DFT results

Task: estimate the vdW-DF2 result for Hf2MoPt [P4/mmm].
Answer: density of states within about 0.4 eV of the Fermi energy 0.641 states/eV per atom

Q: What does r2SCAN0 give for P substituting for Sb (next to 3 Ga and 1 In) in InGa5Sb6 [P2] (1 in 12)?
A: The theoretical largest eigenvalue gap in the neighborhood of the Fermi level is 1.172 eV and the theoretical energy gap between occupied and unoccupied states is 1.172 eV.

Task: estimate the HISS result for a neutral vacancy on the bismuth sublattice (VBi) (4-fold site) in Bi3Mg4Cs [P4/mmm] (cell size N_atoms = 32) (remark: doubtful: the step to a band edge, which was taken from another method's bands, may not hold here).
Answer: theoretical largest eigenvalue gap in the neighborhood of the Fermi level 0.512 eV

Q: What does HSE06 give for a copper-on-iridium substitution (CuIr) in Ir2Y5 [P-1] (1-in-8 replacement)?
A: The density of states within about 0.4 eV of the Fermi energy is 0.824 states/eV per atom.

Task: estimate the r2SCAN+rVV10 result for Cu3CaGe4O12 [Im-3].
Answer: enthalpy of formation -1.72 eV per atom

Q: What does HSE06 give for a magnesium-on-platinum substitution (MgPt) in platinum(II) sulfide [P42/mmc] (6.25% Mg doping)?
A: The lattice parameter a is 3.511 Å, the lattice parameter c is 6.089 Å, the mean distance between the dopant and its 4 nearest neighbours is 2.472 Å and the lattice volume change on a per-atom basis is 0.918 %.

Q: What does r2SCAN give for the ordered LaPtSb0.5P0.5 (11-20) surface [P3m1] (slab thickness = 6.6 Å)?
A: The theoretical minimum direct band gap is 0.253 eV.

Q: What does PBEsol give for a nickel-on-platinum substitution (Ni(Pt)) (site 2 of 5) in Zn3Pt12V [P4/mmm] (4.17% Ni doping)?
A: The density of states within about 0.4 eV of the Fermi energy is 0.802 states/eV per atom.